With vdW-DF3-opt1, we obtain for the (110) surface of In2AlP3 (Cmc21, No. 36) (t_film = 11.9 Å) a calculated band gap Eg of 1.49 eV.
Calculations on the (10-10) surface of Ti5Ru (P63/mmc, No. 194) (t_film = 14.1 Å) with r²SCAN+SOC yield a calculated band gap Eg of 0.00 eV.
Calculations on the (110) surface of RuNiCuAl2 (I4mm, No. 107) (t_film = 6.3 Å) with HSE yield a calculated band gap Eg of 0.00 eV.
Calculations on the (11-20) surface of LaPd2Ga (R-3m, No. 166) (t_film = 13.1 Å) with HISS yield a calculated band gap Eg of 0.00 eV.
Calculations on In2Sn2BiSb (Pm) with HSE yield a calculated band gap Eg of 0.00 eV.
Calculations on the (110) surface of HgSb2 (I41/amd, No. 141) (t_film = 8.2 Å) with rMS-RPBEl yield a calculated band gap Eg of 0.45 eV.
Calculations on a (110) film of Fe2PtAu (about 8 Å thick) with PBEsol+DMFT yield a calculated band gap Eg of 0.00 eV.
Calculations on a sheet of BiInTe3 (P21/m) (2 layers) with HISS yield a calculated band gap Eg of 1.13 eV.